Simulation summary

GGA-PBEsol run on titanium molybdenum boride (TiMo2B4) (Immm, #71) finished: bulk modulus = 306 GPa
GGA-PBEsol run on Sc6Co3RuNi2 intermetallic (I4mm, #107) finished: bulk modulus = 129 GPa
PET-MAD-S 1.6 (machine-learned potential) run on C3Ge7Si4 (R3m, #160) finished: bulk modulus = 100 GPa
r²SCAN run on MnFe intermetallic (P-6m2, #187) finished: bulk modulus = 317 GPa